Calculated properties

HSE06 + SOC run on Au2SnS3 (space group Cmc21), holes in the valence band finished: Seebeck coefficient at 900 K and a carrier concentration of 1e+18 cm⁻³ = 624 uV/K, Seebeck coefficient at 900 K and a carrier concentration of 1e+19 cm⁻³ = 427 uV/K, Seebeck coefficient at 900 K and a carrier concentration of 1e+20 cm⁻³ = 236 uV/K, Seebeck coefficient at 900 K and a carrier concentration of 1e+21 cm⁻³ = 92 uV/K
r2SCAN+U run on BaCe(CO3)2F (space group R-3m) finished: rms thermal displacement of Ba atoms parallel to c at 298 K = 0.094 angstrom, root-mean-square displacement of barium perpendicular to the c axis at 298 K = 0.140 angstrom, rms thermal displacement of Ce atoms parallel to c at 298 K = 0.083 angstrom, root-mean-square displacement of cerium perpendicular to the c axis at 298 K = 0.082 angstrom, rms thermal displacement of C atoms parallel to c at 298 K = 0.093 angstrom, root-mean-square displacement of carbon perpendicular to the c axis at 298 K = 0.083 angstrom
DFT-r2SCAN run on SrCuSi4O10 (space group P4/ncc) finished: convex hull distance ΔE_hull = 5 meV per atom, atomization energy per atom = 6.11 eV atom⁻¹, mass per unit volume = 3.30 g cm⁻³
r2SCAN+U run on KVOF3 (space group Pnma), at 300 K finished: median mean free path (MFP) of heat-conducting phonons = 5.9 nm, median v_g (heat carriers) = 2.4 km/s, median phonon scattering time for heat-carrying modes = 2.4 ps
HSE06 + SOC run on barium azide (Ba(N3)2) (space group P21/m), conduction electrons finished: Seebeck coefficient at 900 K and a carrier concentration of 1e+18 cm⁻³ = -675 uV/K, Seebeck coefficient at 900 K and a carrier concentration of 1e+19 cm⁻³ = -477 uV/K, Seebeck coefficient at 900 K and a carrier concentration of 1e+20 cm⁻³ = -281 uV/K, Seebeck coefficient at 900 K and a carrier concentration of 1e+21 cm⁻³ = -115 uV/K
DFT-r2SCAN run on Ca3Cu8Sn4 (space group P63mc), Cu(2p) photoemission peak, reference: copper, in space group 225 finished: E_B referred to the Fermi level = 933.03 eV, core-electron binding energy shift (ΔCEBE) = 0.33 eV, initial-state BE shift = 0.17 eV, final-state contribution to the core-level shift = 0.16 eV
r2SCAN + SOC run on ZnIn2Se3S (space group P1) finished: intrinsic thermopower at 900 K with a scattering rate proportional to the density of states = -844 uV/K
r2SCAN + SOC run on Ba2SrTe3 (space group P-3m1), conduction electrons finished: Seebeck coefficient at 300 K and a carrier concentration of 1e+18 cm⁻³ = -488 uV/K, Seebeck coefficient at 300 K and a carrier concentration of 1e+19 cm⁻³ = -292 uV/K, Seebeck coefficient at 300 K and a carrier concentration of 1e+20 cm⁻³ = -119 uV/K, Seebeck coefficient at 300 K and a carrier concentration of 1e+21 cm⁻³ = -28 uV/K